First-principles data

compound & space group & system & functional & calculated energy band gap [eV] & lab value \\
\hline
indium aluminum nitride (In$_{3}$AlN$_{4}$) & Pm & -2.25% axial strain in the [010] direction & HSE06@PBE & 1.17 & - \\
Mg2OsH6 & Fm-3m & +1.5% biaxial strain in the (111) plane & HSE06@PBE & 4.58 & - \\
rock-salt zinc monoxide & Fm$\bar{3}$m & +3% biaxial strain parallel to (001) & GW (G0W0 from PBE) & 1.70 & unstrained ZnO (phase not stated): band gap 3.4 eV (bulk, experimental value) \\
TiSi$_{5}$C$_{6}$ & P3m1 & - & GLLB-SC & 1.76 & - \\